We ran r2SCAN and r2SCAN+rVV10 on BaCaAs2 (P-6m2, No. 187) and found that its high-frequency dielectric constant ε∞ is 7.38, its ionic dielectric constant is 5.08, its real part of the refractive index is 2.72, its optical birefringence is 0.588, its R (below Eg) is 0.213 and its optical polarizability is 20.2 Å³ per formula unit.

When Rb3Cr(OH)6 (R-3c, No. 167) is calculated with HSE06, the high-frequency dielectric constant ε∞ is 2.51, the real part of the refractive index is 1.58, the optical birefringence is 0.034, the R (below Eg) is 0.051 and the optical polarizability is 16.2 Å³ per formula unit.

We ran r2SCAN+U+rVV10 and HSE06 on molybdenum oxytrifluoride (MoOF3) (Cm, No. 8) and found that its high-frequency dielectric constant ε∞ is 4.31, its ionic dielectric constant is 9.44, its real part of the refractive index is 2.08, its optical birefringence is 0.784, its R (below Eg) is 0.122 and its optical polarizability is 7.76 Å³ per formula unit.

We ran r2SCAN and r2SCAN+rVV10 on Ba2ZnP2 (Ibam, No. 72) and found that its high-frequency dielectric constant ε∞ is 8.44, its ionic dielectric constant is 11.8, its real part of the refractive index is 2.91, its optical birefringence is 0.339, its R (below Eg) is 0.238 and its optical polarizability is 24.0 Å³ per formula unit.

When Al3Sn(BO3)4 (R32, No. 155) is calculated with r2SCAN and HSE06, the high-frequency dielectric constant ε∞ is 3.87, the ionic dielectric constant is 10.8, the real part of the refractive index is 1.97, the optical birefringence is 0.099, the R (below Eg) is 0.106 and the optical polarizability is 20.9 Å³ per formula unit.

We ran r2SCAN+U and HSE06 on NiUO4 (Imma, No. 74) and found that its high-frequency dielectric constant ε∞ is 5.06, its ionic dielectric constant is 9.86, its real part of the refractive index is 2.25, its optical birefringence is 0.330, its R (below Eg) is 0.148 and its optical polarizability is 9.98 Å³ per formula unit.

When CaYCuTe2S (Cmcm) is calculated with HSE06, the high-frequency dielectric constant ε∞ is 7.92, the real part of the refractive index is 2.81, the optical birefringence is 0.075, the R (below Eg) is 0.226 and the optical polarizability is 25.2 Å³ per formula unit.

We ran r2SCAN on beta-GaAlO3 and found that its high-frequency dielectric constant ε∞ is 3.34, its ionic dielectric constant is 6.22, its real part of the refractive index is 1.83, its optical birefringence is 0.046, its R (below Eg) is 0.086 and its optical polarizability is 5.14 Å³ per formula unit.

We ran HSE06 on MnGa2WO8 (Cmmm, No. 65) and found that its high-frequency dielectric constant ε∞ is 5.43, its real part of the refractive index is 2.33, its optical birefringence is 0.485, its R (below Eg) is 0.159 and its optical polarizability is 17.4 Å³ per formula unit.

We ran r2SCAN on ZnZrF6 (Fm-3m) (remark: has imaginary modes) and found that its high-frequency dielectric constant ε∞ is 2.11, its real part of the refractive index is 1.45, its optical birefringence is 0.000, its R (below Eg) is 0.034, its optical polarizability is 8.41 Å³ per formula unit and its ωLO,max is 645 1/cm.

We ran HSE06 on Ag4AlF7 (C2/m, No. 12) and found that its high-frequency dielectric constant ε∞ is 2.71, its real part of the refractive index is 1.65, its optical birefringence is 0.048, its R (below Eg) is 0.060 and its optical polarizability is 14.5 Å³ per formula unit.

We ran r2SCAN and r2SCAN+rVV10 on RbNdSe2 (R-3m, No. 166) and found that its high-frequency dielectric constant ε∞ is 5.04, its ionic dielectric constant is 7.09, its real part of the refractive index is 2.25, its optical birefringence is 0.300, its R (below Eg) is 0.147 and its optical polarizability is 17.7 Å³ per formula unit.

When Lu2CuO4 (I4/mmm, No. 139) is calculated with r2SCAN and HSE06, the high-frequency dielectric constant ε∞ is 4.55, the ionic dielectric constant is 24.2, the real part of the refractive index is 2.13, the optical birefringence is 0.278, the R (below Eg) is 0.131 and the optical polarizability is 10.6 Å³ per formula unit.

We ran r2SCAN and r2SCAN+rVV10 on ZnInAlSe4 (I-4, No. 82) and found that its high-frequency dielectric constant ε∞ is 6.27, its ionic dielectric constant is 3.14, its real part of the refractive index is 2.50, its optical birefringence is 0.030, its R (below Eg) is 0.184 and its optical polarizability is 26.8 Å³ per formula unit.

We ran r2SCAN on La3Mg2Sb3O14 (R-3m, No. 166) (remark: has imaginary modes) and found that its high-frequency dielectric constant ε∞ is 3.89, its real part of the refractive index is 1.97, its optical birefringence is 0.001, its R (below Eg) is 0.107, its optical polarizability is 33.8 Å³ per formula unit and its ωLO,max is 734 1/cm.

We ran r2SCAN on Ca3SnSi2O9 (P21/c) and found that its high-frequency dielectric constant ε∞ is 3.06, its ionic dielectric constant is 6.41, its real part of the refractive index is 1.75, its optical birefringence is 0.011, its R (below Eg) is 0.074 and its optical polarizability is 18.7 Å³ per formula unit.